When Ti5NbNi4 in P4/mmm is calculated with r2SCAN, the imaginary part of the interband dielectric function at 0.5 eV is 94, the imaginary part of the interband dielectric function at 0.75 eV is 67, the imaginary part of the interband dielectric function at 1 eV is 51, the imaginary part of the interband dielectric function at 1.25 eV is 34, the imaginary part of the interband dielectric function at 1.5 eV is 23 and the imaginary part of the interband dielectric function at 2 eV is 16.
When cubic Laves phase Rh2Eu is calculated with r2SCAN, the N_5d(E_F) of Eu in states/(eV·Eu atom) is 0.18, the N_4f(E_F) of Eu in states/(eV·Eu atom) is 2.43 and the N_4d(E_F) of Rh in states/(eV·Rh atom) is 1.15.
We ran r2SCAN+rVV10 on MgSe2O6F2 in P-3 and found that its Se 4p electron count per atom (filled states) is 1.4, its centre of gravity of the occupied Se 4p states with respect to the top of the valence band is -5.10 eV, its O 2p electron count per atom (filled states) is 4.9, its centre of gravity of the occupied O 2p states with respect to the top of the valence band is -1.78 eV, its F 2p electron count per atom (filled states) is 5.4 and its centre of gravity of the occupied F 2p states with respect to the top of the valence band is -3.63 eV.
When Y4OsBr4 in C2/c is calculated with HSE06, the calculated E_gap is 1.30 eV.
We ran r2SCAN+rVV10 on IrLa4Se3 in Cmmm and found that its mean La Bader volume is 22.9 Å3, its mean Ir Bader volume is 34.5 Å3 and its mean Se Bader volume is 33.4 Å3.
When CuCoHf2Ge2 in P3m1 is calculated with r2SCAN, the resistivity × MFP, worst axis is 204 ×10⁻¹⁶ Ω m².
We ran r2SCAN on CaRuIrGa2 in P4/nmm and found that its unscreened Drude ħω_p is 4.16 eV, its smallest eigenvalue of the unscreened plasma frequency tensor is 3.23 eV, its lowest plasmon frequency is 14.64 eV, its plasmonic quality factor −ε_1/ε_2 at 633 nm is 0.44, its solar absorptance of an opaque sample is 36 % and its visible light transmittance of a 10 nm film is 23 %.
We ran r2SCAN+rVV10 on Pt2LaBaSb2 in P-3m1 and found that its magnitude of the La quadrupole coupling constant is 11.4 MHz, its highest nuclear quadrupole resonance frequency of lanthanum is 2.44 MHz, its antimony electric field gradient (V_zz) is -19.4 ×10²¹ V/m², its Sb quadrupolar asymmetry parameter η_Q is 0.00, its magnitude of the Sb quadrupole coupling constant is 254 MHz and its highest nuclear quadrupole resonance frequency of antimony is 76.3 MHz.
When Er2DyNa3S6 in C2/m is calculated with r2SCAN (remark: 4f levels left out), the calculated min. direct gap is 3.07 eV.
We ran r2SCAN on Pb3Th in Pm-3m and found that its bulk modulus B is 64 GPa.
When Zn6Ti2Sc in P6/mmm is calculated with r2SCAN, the mean interband ε″ (800–2500 nm) is 30.
We ran r2SCAN shifted to the HSE06 gap + SOC on C5H6BiCl4N in Cc and found that its photon energy hν at the 1 per micron onset of direct absorption is 3.77 eV, its calculated onset–gap separation (E_onset − E_gap) is 0.00 eV, its photon energy hν at the 10 per micron onset of direct absorption is 4.01 eV, its α_dir(589 nm) is 0.00 per μm and its ideal solar cell efficiency for a 0.5 μm thick absorber with direct absorption only is 0.3 %.
We ran HSE06 on Cr2P3O10 in P21/m and found that its max abs(m) in Cr atomic spheres is 2.78 Bohr magnetons.
We ran r2SCAN on MnAu2 in I4/mmm and found that its calculated E_gap is 0.00 eV.
We ran r2SCAN+U on NiMgAs2O7 in P2_1/c and found that its Ni 3d electron count per atom (filled states) is 8.2, its centre of gravity of the occupied Ni 3d states with respect to the top of the valence band is -2.30 eV, its As 4s electron count per atom (filled states) is 0.5, its centre of gravity of the occupied As 4s states with respect to the top of the valence band is -9.01 eV, its As 4p electron count per atom (filled states) is 1.2 and its centre of gravity of the occupied As 4p states with respect to the top of the valence band is -5.10 eV.
We ran r2SCAN on CuZnAl in P21/m and found that its Re ε_r at 633 nm wavelength is -8.4 and its imaginary part of the dielectric function at 633 nm is 42.